Simulation summary

r2SCAN+rVV10 gives the reaction Zn-O + CH3OH → Zn-OCH3 + H-O of one molecule with one Zn-O bond in glassy InGaZnO4 (at one 2.01 Å bond picked as typical, with the attacked Zn bonded to 4 O, and the leaving O to 2 Zn and 2 In at angles of 107°, 118° and 127° to the bond) (remark: this method missed its lab check on reaction energies; a learned potential made the glass; other bonds change too; the search is unsure in glasses with a metal; the molecule falls apart with no barrier; includes a lasting rearrangement of the glass) a ΔG_rxn (25 °C, each gas at 1 bar) of 2.45 eV, a ΔG_rxn (400 °C, each gas at 1 bar) of 3.19 eV and a ΔG_rxn (900 °C, each gas at 1 bar) of 4.13 eV. HSE06+D3(BJ)//r2SCAN+rVV10 predicts that a 2-atom Bi cluster on monolayer MoTe2 (unreacted with the surface) (remark: the same calculation in r2SCAN+rVV10 missed its lab check) has an E(heaped or upright) − E(flat-lying) of 0.22 eV. rev-vdW-DF2 gives Al(CH3)3* on hfac-precovered Rh(111) (1.3 hfac/nm²) (1.57 nm² cell, hfac: hexafluoroacetylacetonate) (remark: this method missed its lab check on clean surfaces; an adsorbed state may be short-lived; the clean surface's cell may differ in width) a change in E_ads with respect to the pristine surface (positive = less strongly bound) of -0.17 eV. rev-vdW-DF2//r2SCAN+rVV10 predicts that the reaction Br(g) → Br(surface) on initially bare Mo(211), after adsorbing 2.1 Br per nm² (0.97 nm² cell) (remark: r2SCAN+rVV10 missed its lab check; its electronic state is in doubt; r2SCAN+rVV10's magnetism here may be an artefact) has an integral reaction energy at this coverage, averaged from zero coverage of -4.29 eV. optB88-vdW//rev-vdW-DF2 gives COH* → CO* + H* on Pt(111) (remark: not checked against measurements) a surface reaction energy ΔE, each adsorbate in its own cell of -0.47 eV. r2SCAN+rVV10 gives substitutional bromine on the oxygen site (BrO) in orthorhombic MoO3 (on the 4c site with 1 Mo neighbours at a mean 1.67 Å) a nearest-neighbour Br–Mo distance, charge state +1 of 2.30 Å, a Br displacement from the ideal lattice site, charge state +1 of 0.25 Å, a nearest-neighbour Br–Mo distance, charge state 0 of 2.32 Å and a Br displacement from the ideal lattice site, charge state 0 of 0.22 Å. TASK predicts that V_O with 2 N substituting for 2 adjacent O, near the amorphous HfO2/amorphous In2O3 interface (1.0 Å into the amorphous HfO2 from interface 1) (remark: one site in one model; shallow levels aren't counted; involves a charge at which two N have bonded as N2 or its anion; the defect moves or rebonds away from this site; includes a wider rearrangement of the stack; its depth differs with its charge) has a preferred charge state for a Fermi level at the valence band top of amorphous In2O3 of 6 e and a stable charge state at the CBM of amorphous In2O3 of 2 e. rev-vdW-DF2//r2SCAN+rVV10 gives the reaction SnI* + F* + HI(g) → SnI2* + HF(g) at a top Sn atom (originally bonded to 6 F) on SnF4(001) (1.65 nm² cell) (remark: not checked against measurements; a state may be metastable) a ΔE of ligand uptake of 0.50 eV. PBEsol ΔSCF on r2SCAN+rVV10 geometries predicts that a Cl atom (bonded to W; accepting an H bond from O; one of 2 alike) of intact adsorbed WCl6 on monoclinic HfO2(-111) hydroxylated to 2.3 bridged and 2.3 terminal OH groups/nm² (coverage 0.76 per nm²) (remark: its lab check passed, but had no case like this; at best metastable, as a reacted form is lower; a bond of the surface opens; less sure, as electrons probably drifted into a level that the hole pulls down) has a Cl 2p3/2 binding energy (referenced to the vacuum level of the adsorbate-free surface, calibrated to one measured line) of 204.13 eV. HSE06 on r2SCAN+rVV10 geometries predicts that Hf0.25Zr0.75O2 with the monoclinic P21/c structure, Al acceptors on 6.25% of the cation sublattice, O-site vacancies (1.56%) providing charge compensation (stress-free, one quasi-random Zr23Hf7Al2O63 cell) (remark: not checked against measurements) has a HOMO offset relative to the polar orthorhombic Pca2_1 phase, with levels aligned at the anions of 0.05 eV and a conduction band edge relative to that of the polar Pca21 phase, with levels aligned at the anions of 0.15 eV. PBEsol + Landauer transport gives the (32-52) twin interface in WC-type TaN (remark: the same calculation in r2SCAN missed its lab check on pure metals' clean boundaries; sensitive to the cell, as the crystal has few channels) a Sharvin-corrected specific resistance of 25.6 fΩ m², an average electron reflection coefficient of 53.0 % and a Landauer–Büttiker conductance per unit area of 0.02067 ×10¹⁵ S/m². PBEsol ΔSCF on r2SCAN geometries gives the complex formed by substitutional fluorine on the oxygen site and substitutional yttrium on the zirconium site (FO–YZr) in baddeleyite (ZrO2) (charge 0, on the O site with 3 Zr at 2.05 to 2.16 Å, atom: O with 2 Zr at 2.00 to 2.11 Å and 1 Y at 2.16 Å, 2.2 Å from the defect) (remark: such values missed their lab check) a ΔE_B(O 1s) relative to the same site in the perfect lattice of -0.18 eV and a ΔE_B(O 1s) relative to the perfect-crystal O site average of -0.41 eV. DFT-r2SCAN gives an O atom (bonded to 4 In; 2.32 Å from the defect) at an O vacancy (charge +2; the missing O was bonded to 3 In and 1 Zn; nearest metals In at 2.3 Å, Zn at 2.4 Å, In at 2.7 Å, In at 2.8 Å and In at 3.0 Å) in amorphous In-Zn-O with In:Zn = 2:1 (remark: not checked against measurements; a learned potential made the glass; includes a lasting rearrangement of the glass; without the cell's charged background, about 0.2 eV higher per unit of positive charge; with the core hole its sign may differ) an initial-state contribution to the O 1s binding energy shift from the average over O atoms in the defect-free film of 0.84 eV and an initial-state chemical shift of the O 1s XPS binding energy from the same atom's defect-free value of 0.59 eV. PBEsol on rescaled r2SCAN geometries predicts that B_i diffusion in Ru2Al3 [I4/mmm, No. 139] (remark: not checked against measurements) has a diffusion barrier in the (001) plane without zero-point correction of 1.81 eV and an activation energy for migration in the (001) plane including r2SCAN zero-point energy of 1.78 eV. PBE0-D3(BJ)//ωB97X-D3(BJ) gives gas-phase ligand exchange between RhCl(PF3)2 and SiH(CH3)3 to form RhH(PF3)2 and SiCl(CH3)3 (remark: not checked against measurements) an enthalpy of reaction at 298 K of -19.0 kJ/mol. DFT-r2SCAN predicts that polar orthorhombic (Pca21) ZrO2 with Be on 3.12% of the cation sites and compensating vacancies on 1.56% of the O sites ((111) film at 0% biaxial strain, one quasi-random Zr31BeO63 cell, uniform polarization reversal through the tetragonal structure) (remark: not checked against measurements) has a polarization reversal barrier of 22.7 meV per formula unit, a total energy change on polarization reversal with the dopant configuration frozen of 4.8 meV per formula unit and a P_s = ΔP/2 along the c axis of 47.1 μC cm⁻².